Computed values

At the DD-PBE0 level, hydrogen interstitial (H_i) in amorphous In-Si oxide with In:Si = 5:1 (Δμ = 0 relative to ½H2, EF = CBM, sample 1 with 155 atoms) (remark: a learned potential made the glass; the activation energy is too high, to judge by measurements on In-Ga-Zn oxides) shows a formation plus migration energy for long-range diffusion, from the lowest-energy site, charge state +1 of 0.34 eV.